First-principles data

crystal & system & method & remark & energy barrier measured from the adsorbed state [eV] & transition state energy with respect to the isolated reactants [eV] & reverse reaction barrier [eV] & maximum uphill energy along the reaction pathway, from any state to any later one [eV] \\
\hline
clean Si(111)-2×2 adatom surface & reaction SiH2Cl2(g) → SiH2Cl* + Cl* (dissociative adsorption; SiH2Cl goes to the Si rest atom and Cl to the Si adatom) at an adatom and the nearest rest atom (bare Si and bare Si), 1.54 nm² cell & r2SCAN+rVV10 & this method missed its lab check on barriers & 0.28 & -0.09 & 2.01 & 0.28 \\
hydroxylated α-cristobalite SiO2(101) with 4.9 single silanols per nm² & reaction O-H* + Mo(NtBu)2(NMe2)2 → O-Mo(NtBu)(NHtBu)(NMe2)2* (addition across a double bond), 1.63 nm² cell & RPBE//r2SCAN+rVV10 & not checked against measurements & 0.54 & 0.93 & 0.31 & 0.93 \\